Calculated properties

According to DFT (PBE), ordered Ge1.5Si1.5N4 (space group Pm) (+1% biaxial strain in the (100) plane) has a unit cell dimension a of 7.868 angstrom, a length of lattice vector b of 3.055 angstrom, a c lattice constant of 8.002 angstrom, a density ρ of 4.135 g/cm³, an avg. NN distance rNN of 1.784 angstrom and a min. Ge–1NN distance of 1.840 angstrom.